Computed values

Sn5Si2Ge (I-42m) by PBE (remark: doubtful: it includes the strain energy of another functional's geometry) -> energy relative to the composition-weighted average of SiGe3 and Sn3Si in their P-4m2 forms 6.506 meV atom⁻¹